[ωB97M-V/SMD//B3LYP-D4] aqueous cleavage of the Ge-O bond of GeF3-OSiH3 (a cluster model of SiGe's oxide) by H2O2 (keeping its O-O bond), 3 extra explicit H2O, [etchant] = 1 M, associative pathway (remark: this method missed its lab check): gas-phase electronic part of the Gibbs energy barrier at 25 °C = 10.5 kJ/mol, continuum solvation part of the Gibbs energy barrier at 25 °C = 52.5 kJ/mol, zero-point part of the Gibbs energy barrier at 25 °C = -8.0 kJ/mol, thermal enthalpy part of the Gibbs energy barrier at 25 °C = 0.7 kJ/mol, entropic (-TΔS) part of the Gibbs energy barrier at 25 °C = -3.2 kJ/mol
[ωB97M-V/SMD//B3LYP-D4] the aqueous cleavage of the Si-O bond of Si(OH)3-OPO(OH)2 (a cluster model of phosphosilicate glass) by water (helped by H3PO4), 3 further explicit waters, etchant at 1 mol/L, associative path (remark: this method missed its lab check): gas-phase electronic part of the Gibbs energy barrier at 25 °C = 2.2 kJ/mol, continuum solvation part of the Gibbs energy barrier at 25 °C = 32.4 kJ/mol, zero-point part of the Gibbs energy barrier at 25 °C = 3.7 kJ/mol, thermal enthalpy part of the Gibbs energy barrier at 25 °C = -2.1 kJ/mol, entropic (-TΔS) part of the Gibbs energy barrier at 25 °C = 4.5 kJ/mol
[ωB97M-V/SMD//B3LYP-D4] the aqueous oxidation of the Si-Si bond of Si(SiH3)3-SiH3 (a cluster model of silicon) by peracetic acid, 3 further explicit waters, etchant at 1 mol/L, one-step oxidation (remark: this method missed its lab check): gas-phase electronic part of the Gibbs energy barrier at 25 °C = 93.2 kJ/mol, continuum solvation part of the Gibbs energy barrier at 25 °C = -41.6 kJ/mol, zero-point part of the Gibbs energy barrier at 25 °C = 1.9 kJ/mol, thermal enthalpy part of the Gibbs energy barrier at 25 °C = 0.0 kJ/mol, entropic (-TΔS) part of the Gibbs energy barrier at 25 °C = 54.5 kJ/mol
[ωB97M-V/SMD//B3LYP-D4] the aqueous oxidation of the In-P bond of InCl2(H2O)-PH2 (a cluster model of InP) by H2O2, 3 further explicit waters, etchant at 1 mol/L, multistep oxidation (remark: this method missed its lab check; probably too high, as this functional overestimates saddles with a long O-O bond; the metal has fewer neighbors than in many solids, so may react far more easily than its film; the metal may hold too few waters; ωB97M-V's barriers on metals are below measured ones): gas-phase electronic part of the Gibbs energy barrier at 25 °C = -42.7 kJ/mol, continuum solvation part of the Gibbs energy barrier at 25 °C = 93.2 kJ/mol, zero-point part of the Gibbs energy barrier at 25 °C = 0.1 kJ/mol, thermal enthalpy part of the Gibbs energy barrier at 25 °C = -3.6 kJ/mol, entropic (-TΔS) part of the Gibbs energy barrier at 25 °C = 63.8 kJ/mol
[ωB97M-V/SMD//B3LYP-D4] aqueous-phase oxidation of the germanium–silicon bond in GeH₂(SiH₃)-SiH₃ (a model cluster for SiGe) using H₂O₂ as the oxidant along with NH₃, nonconcerted oxidation, 3 additional explicit H₂O, 1 M preformed etchant complex (remark: this method missed its lab check; the vibrations don't confirm a saddle; ωB97M-V's barriers for Ge and SiGe are far above those from measured etch rates): gas-phase electronic part of the Gibbs energy barrier at 25 °C = 45.7 kJ/mol, continuum solvation part of the Gibbs energy barrier at 25 °C = -25.1 kJ/mol, zero-point part of the Gibbs energy barrier at 25 °C = 6.2 kJ/mol, thermal enthalpy part of the Gibbs energy barrier at 25 °C = 1.7 kJ/mol, entropic (-TΔS) part of the Gibbs energy barrier at 25 °C = 49.5 kJ/mol
[ωB97M-V/SMD//B3LYP-D4] aqueous-phase hydrolysis of the Si–O linkage in Si(CH₃)(OH)₂-OSiH₃, a cluster mimicking a low-dielectric-constant organosilicate, with the assistance of H₂SO₄, 3 extra explicit H2O, [preassociated etchant] = 1 M, associative mechanism (remark: this method missed its lab check): gas-phase electronic part of the Gibbs energy barrier at 25 °C = -41.3 kJ/mol, continuum solvation part of the Gibbs energy barrier at 25 °C = 57.1 kJ/mol, zero-point part of the Gibbs energy barrier at 25 °C = 5.0 kJ/mol, thermal enthalpy part of the Gibbs energy barrier at 25 °C = -0.8 kJ/mol, entropic (-TΔS) part of the Gibbs energy barrier at 25 °C = 56.3 kJ/mol
[ωB97M-V/SMD//B3LYP-D4] Si-Si bond scission by OH⁻(aq) in Si(OSiH₃)(SiH₃)₂-SiH₃ (a molecular model of Si under native oxide), 3 extra explicit H2O, [etchant] = 1 M, associative pathway (remark: this method missed its lab check; rough, as its top isn't a saddle): gas-phase electronic part of the Gibbs energy barrier at 25 °C = -41.6 kJ/mol, continuum solvation part of the Gibbs energy barrier at 25 °C = 15.9 kJ/mol, zero-point part of the Gibbs energy barrier at 25 °C = 8.6 kJ/mol, thermal enthalpy part of the Gibbs energy barrier at 25 °C = 1.3 kJ/mol, entropic (-TΔS) part of the Gibbs energy barrier at 25 °C = 50.7 kJ/mol
[ωB97M-V/SMD//B3LYP-D4] aqueous cleavage of the Si-Si bond of SiH-Si across the dimer of a nine-atom cage cut from Si(100) and capped with H (a cluster model of silicon) by HF, extra explicit H2O: 3, etchant: 1 mol/L, pathway: direct, no adduct (remark: this method missed its lab check; rough, as its top isn't a saddle): gas-phase electronic part of the Gibbs energy barrier at 25 °C = 100.9 kJ/mol, continuum solvation part of the Gibbs energy barrier at 25 °C = -55.3 kJ/mol, zero-point part of the Gibbs energy barrier at 25 °C = 0.6 kJ/mol, thermal enthalpy part of the Gibbs energy barrier at 25 °C = 2.3 kJ/mol, entropic (-TΔS) part of the Gibbs energy barrier at 25 °C = 46.1 kJ/mol
[ωB97M-V/SMD//B3LYP-D4] attack of HF₂⁻ in water that cleaves the Si–N bond at the SiF-NH corner of a Si₄(NH)₆ cage (a model of silicon nitride with the other corners H-capped), 3 extra explicit H2O, [etchant] = 1 M, associative pathway (remark: this method missed its lab check; ωB97M-V's Si-N barriers are far below those from measured etch rates): gas-phase electronic part of the Gibbs energy barrier at 25 °C = -41.2 kJ/mol, continuum solvation part of the Gibbs energy barrier at 25 °C = 21.8 kJ/mol, zero-point part of the Gibbs energy barrier at 25 °C = 5.4 kJ/mol, thermal enthalpy part of the Gibbs energy barrier at 25 °C = 3.8 kJ/mol, entropic (-TΔS) part of the Gibbs energy barrier at 25 °C = 46.2 kJ/mol
[ωB97M-V/SMD//B3LYP-D4] attack of HF₂⁻ in water that cleaves the Si–N bond at the SiH-NH corner of a Si₄(NH)₆ cage (a model of silicon nitride with the other corners H-capped), 3 extra explicit H2O, [etchant] = 1 M, associative pathway (remark: this method missed its lab check; ωB97M-V's Si-N barriers are far below those from measured etch rates): gas-phase electronic part of the Gibbs energy barrier at 25 °C = -32.1 kJ/mol, continuum solvation part of the Gibbs energy barrier at 25 °C = -3.9 kJ/mol, zero-point part of the Gibbs energy barrier at 25 °C = 16.4 kJ/mol, thermal enthalpy part of the Gibbs energy barrier at 25 °C = 1.1 kJ/mol, entropic (-TΔS) part of the Gibbs energy barrier at 25 °C = 52.0 kJ/mol
[ωB97M-V/SMD//B3LYP-D4] reaction of the F⁻ anion with Si(OH)F₂–OSi(OH)₃ (model compound for SiO₂) that cleaves the Si–O linkage in water, 3 extra explicit H2O, [etchant] = 1 M, associative pathway (remark: this method missed its lab check): gas-phase electronic part of the Gibbs energy barrier at 25 °C = 136.2 kJ/mol, continuum solvation part of the Gibbs energy barrier at 25 °C = -65.0 kJ/mol, zero-point part of the Gibbs energy barrier at 25 °C = -9.5 kJ/mol, thermal enthalpy part of the Gibbs energy barrier at 25 °C = -7.2 kJ/mol, entropic (-TΔS) part of the Gibbs energy barrier at 25 °C = 16.8 kJ/mol
[ωB97M-V/SMD//B3LYP-D4] the aqueous cleavage of the Si-C bond of Si(OH)F2-CH2SiH3 (a cluster model of SiC or SiCO) by OH⁻, 3 further explicit waters, etchant at 1 mol/L, associative path (remark: this method missed its lab check): gas-phase electronic part of the Gibbs energy barrier at 25 °C = 128.0 kJ/mol, continuum solvation part of the Gibbs energy barrier at 25 °C = 15.1 kJ/mol, zero-point part of the Gibbs energy barrier at 25 °C = -13.8 kJ/mol, thermal enthalpy part of the Gibbs energy barrier at 25 °C = 0.7 kJ/mol, entropic (-TΔS) part of the Gibbs energy barrier at 25 °C = -2.4 kJ/mol
[ωB97M-V/SMD//B3LYP-D4] aqueous reaction between HCl and Ge(OH)₃-F that breaks the Ge–F bond, 3 extra explicit H2O, [preassociated etchant] = 1 M, associative mechanism (remark: this method missed its lab check): gas-phase electronic part of the Gibbs energy barrier at 25 °C = -77.6 kJ/mol, continuum solvation part of the Gibbs energy barrier at 25 °C = 49.3 kJ/mol, zero-point part of the Gibbs energy barrier at 25 °C = 4.5 kJ/mol, thermal enthalpy part of the Gibbs energy barrier at 25 °C = -0.5 kJ/mol, entropic (-TΔS) part of the Gibbs energy barrier at 25 °C = 53.0 kJ/mol
[ωB97M-V/SMD//B3LYP-D4] reaction of the F⁻ anion with Ga(OH)F(H₂O)–OGa(OH)₂(H₂O) (model compound for Ga₂O₃) that cleaves the Ga–O linkage in water, plus 3 explicit H2O, etchant conc. 1 M, route beginning with attachment of the incoming group to the metal (remark: this method missed its lab check; the metal has fewer neighbors than in many solids, so may react far more easily than its film; the metal may hold too few waters; ωB97M-V's barriers on metals are below measured ones; forms with a further bridge, which can be much lower, were left out): gas-phase electronic part of the Gibbs energy barrier at 25 °C = -0.7 kJ/mol, continuum solvation part of the Gibbs energy barrier at 25 °C = 28.2 kJ/mol, zero-point part of the Gibbs energy barrier at 25 °C = -2.2 kJ/mol, thermal enthalpy part of the Gibbs energy barrier at 25 °C = -3.0 kJ/mol, entropic (-TΔS) part of the Gibbs energy barrier at 25 °C = 4.9 kJ/mol
[ωB97M-V/SMD//B3LYP-D4] HF₂⁻-induced splitting of the Si–N bond of the water-solvated silicon nitride cluster Si(NHSiH₃)F₂-NHSiH₃, 3 extra explicit H2O, [etchant] = 1 M, associative pathway (remark: this method missed its lab check; ωB97M-V's Si-N barriers are far below those from measured etch rates): gas-phase electronic part of the Gibbs energy barrier at 25 °C = -81.5 kJ/mol, continuum solvation part of the Gibbs energy barrier at 25 °C = 56.4 kJ/mol, zero-point part of the Gibbs energy barrier at 25 °C = 5.8 kJ/mol, thermal enthalpy part of the Gibbs energy barrier at 25 °C = 3.8 kJ/mol, entropic (-TΔS) part of the Gibbs energy barrier at 25 °C = 44.2 kJ/mol
[ωB97M-V/SMD//B3LYP-D4] Si-O bond cleavage in SiH₃-OH by HF₂⁻ in aqueous solution, 3 extra explicit H2O, [etchant] = 1 M, associative pathway (remark: this method missed its lab check): gas-phase electronic part of the Gibbs energy barrier at 25 °C = -38.7 kJ/mol, continuum solvation part of the Gibbs energy barrier at 25 °C = 37.6 kJ/mol, zero-point part of the Gibbs energy barrier at 25 °C = 9.3 kJ/mol, thermal enthalpy part of the Gibbs energy barrier at 25 °C = -3.4 kJ/mol, entropic (-TΔS) part of the Gibbs energy barrier at 25 °C = 52.6 kJ/mol
[ωB97M-V/SMD//B3LYP-D4] attack of two HF molecules in water that cleaves the Si–O bond of Si(OSiH₃)₂(OH)-OSiH₃ (a molecular model of SiO₂), 3 extra explicit H2O, [preassociated etchant] = 1 M, associative mechanism (remark: this method missed its lab check): gas-phase electronic part of the Gibbs energy barrier at 25 °C = -16.3 kJ/mol, continuum solvation part of the Gibbs energy barrier at 25 °C = 2.0 kJ/mol, zero-point part of the Gibbs energy barrier at 25 °C = 14.9 kJ/mol, thermal enthalpy part of the Gibbs energy barrier at 25 °C = -3.9 kJ/mol, entropic (-TΔS) part of the Gibbs energy barrier at 25 °C = 66.7 kJ/mol
[ωB97M-V/SMD//B3LYP-D4] Si–C bond cleavage by HF in the low-k organosilicate cluster model Si(OH)₂F-CH₃ in aqueous solution, 3 extra explicit H2O, [etchant] = 1 M, associative pathway (remark: this method missed its lab check): gas-phase electronic part of the Gibbs energy barrier at 25 °C = 130.9 kJ/mol, continuum solvation part of the Gibbs energy barrier at 25 °C = -33.9 kJ/mol, zero-point part of the Gibbs energy barrier at 25 °C = 3.1 kJ/mol, thermal enthalpy part of the Gibbs energy barrier at 25 °C = -1.2 kJ/mol, entropic (-TΔS) part of the Gibbs energy barrier at 25 °C = 51.6 kJ/mol
[ωB97M-V/SMD//B3LYP-D4] the aqueous cleavage of the Si-O bond of Si(OSiH3)(OH)2-OSiH3 (a cluster model of SiO2) by HF2⁻, 3 further explicit waters, etchant at 1 mol/L, associative path (remark: this method missed its lab check): gas-phase electronic part of the Gibbs energy barrier at 25 °C = -108.7 kJ/mol, continuum solvation part of the Gibbs energy barrier at 25 °C = 81.2 kJ/mol, zero-point part of the Gibbs energy barrier at 25 °C = 12.1 kJ/mol, thermal enthalpy part of the Gibbs energy barrier at 25 °C = -4.8 kJ/mol, entropic (-TΔS) part of the Gibbs energy barrier at 25 °C = 66.8 kJ/mol
[ωB97M-V/SMD//B3LYP-D4] HCl-induced splitting of Ge(OH)F₂-OGe(OH)₃ (GeO₂ model cluster) at its Ge–O bond under aqueous conditions, 3 extra explicit H2O, [preassociated etchant] = 1 M, associative mechanism (remark: this method missed its lab check): gas-phase electronic part of the Gibbs energy barrier at 25 °C = 49.0 kJ/mol, continuum solvation part of the Gibbs energy barrier at 25 °C = -16.6 kJ/mol, zero-point part of the Gibbs energy barrier at 25 °C = -6.4 kJ/mol, thermal enthalpy part of the Gibbs energy barrier at 25 °C = 0.2 kJ/mol, entropic (-TΔS) part of the Gibbs energy barrier at 25 °C = -0.6 kJ/mol
[ωB97M-V/SMD//B3LYP-D4] aqueous Si(OH)₃-CH₂CH₂SiH₃ + OH⁻ reaction (Si-C bond broken, SiC or SiCO cluster model), 3 extra explicit H2O, [etchant] = 1 M, associative pathway (remark: this method missed its lab check): gas-phase electronic part of the Gibbs energy barrier at 25 °C = 95.7 kJ/mol, continuum solvation part of the Gibbs energy barrier at 25 °C = 40.2 kJ/mol, zero-point part of the Gibbs energy barrier at 25 °C = 0.5 kJ/mol, thermal enthalpy part of the Gibbs energy barrier at 25 °C = -5.8 kJ/mol, entropic (-TΔS) part of the Gibbs energy barrier at 25 °C = 13.7 kJ/mol
[ωB97M-V/SMD//B3LYP-D4] Si-Si bond oxidation in an aqueous medium with HO₂⁻ as the oxidant (silicon represented by a SiH₂(OH)-SiH₂F cluster), stepwise oxidation mechanism, 3 additional explicit waters, etchant concentration 1 mol/L (remark: this method missed its lab check): gas-phase electronic part of the Gibbs energy barrier at 25 °C = 25.5 kJ/mol, continuum solvation part of the Gibbs energy barrier at 25 °C = 8.7 kJ/mol, zero-point part of the Gibbs energy barrier at 25 °C = -6.6 kJ/mol, thermal enthalpy part of the Gibbs energy barrier at 25 °C = -0.1 kJ/mol, entropic (-TΔS) part of the Gibbs energy barrier at 25 °C = 0.3 kJ/mol
[ωB97M-V/SMD//B3LYP-D4] aqueous cleavage of the Sn-O bond of Sn(OH)3-OGa(OH)2(H2O) (a cluster model of an oxide of In, Ga, Zn or Sn, such as IGZO or ITO) by H2O2 (keeping its O-O bond), plus 3 explicit H2O, etchant conc. 1 M, route beginning with attachment of the incoming group to the metal (remark: this method missed its lab check; the metal has fewer neighbors than in many solids, so may react far more easily than its film; the metal may hold too few waters; ωB97M-V's barriers on metals are below measured ones; forms with a further bridge, which can be much lower, were left out): gas-phase electronic part of the Gibbs energy barrier at 25 °C = 93.8 kJ/mol, continuum solvation part of the Gibbs energy barrier at 25 °C = -35.9 kJ/mol, zero-point part of the Gibbs energy barrier at 25 °C = -8.9 kJ/mol, thermal enthalpy part of the Gibbs energy barrier at 25 °C = -2.8 kJ/mol, entropic (-TΔS) part of the Gibbs energy barrier at 25 °C = 6.0 kJ/mol
[ωB97M-V/SMD//B3LYP-D4] the aqueous cleavage of the Sc-O bond of Sc(OH)2(H2O)-OSc(OH)2(H2O) (a cluster model of Sc2O3) by OH⁻, 3 further explicit waters, etchant at 1 mol/L, hydrolysis (remark: this method missed its lab check; the metal has fewer neighbors than in many solids, so may react far more easily than its film; the metal may hold too few waters; ωB97M-V's barriers on metals are below measured ones; forms with a further bridge, which can be much lower, were left out): gas-phase electronic part of the Gibbs energy barrier at 25 °C = 23.8 kJ/mol, continuum solvation part of the Gibbs energy barrier at 25 °C = 20.9 kJ/mol, zero-point part of the Gibbs energy barrier at 25 °C = 3.9 kJ/mol, thermal enthalpy part of the Gibbs energy barrier at 25 °C = -4.7 kJ/mol, entropic (-TΔS) part of the Gibbs energy barrier at 25 °C = 10.5 kJ/mol